{"formula": "La2CuRhO6", "sg": "P-1", "xc": "r2SCAN+U", "magnetization [T]": 0.19, "electron spin polarisation at ε_F [%]": -100}
{"formula": "RbCoNp2S4", "sg": "Cmcm", "xc": "r²SCAN", "magnetization [T]": 0.36, "electron spin polarisation at ε_F [%]": 100}
{"formula": "K3Np3HfS8", "sg": "R-3m", "xc": "r2SCAN+rVV10", "magnetization [T]": 0.34}
{"formula": "Mn3Ir", "sg": "Pmmn", "xc": "r²SCAN", "magnetization [T]": 0.80, "electron spin polarisation at ε_F [%]": -31}
{"formula": "BaMgRhIn2", "sg": "P4/mmm", "xc": "r²SCAN", "magnetization [T]": 0.061, "electron spin polarisation at ε_F [%]": -19}
{"formula": "C12H20CuN10O6", "sg": "P-1", "xc": "r2SCAN+rVV10", "magnetization [T]": 0.027}
{"formula": "Rb2KMnCl6", "sg": "P21/c", "xc": "r2SCAN+U+rVV10", "magnetization [T]": 0.16}
{"formula": "Ba2Co9O14", "sg": "R-3", "xc": "r2SCAN+U", "magnetization [T]": 0.39}
{"formula": "KPbPuBr6", "sg": "P42nm", "xc": "r2SCAN+U", "magnetization [T]": 0.17}
{"formula": "Cs4Np3VS8", "sg": "R-3m", "xc": "r2SCAN+rVV10", "magnetization [T]": 0.36, "electron spin polarisation at ε_F [%]": 100}
{"formula": "BaCaGa", "sg": "P4/nmm", "xc": "r²SCAN", "magnetization [T]": 0.097, "electron spin polarisation at ε_F [%]": -76}
{"formula": "CuMnIrS4", "sg": "Imma", "xc": "r²SCAN", "magnetization [T]": 0.30, "electron spin polarisation at ε_F [%]": 77}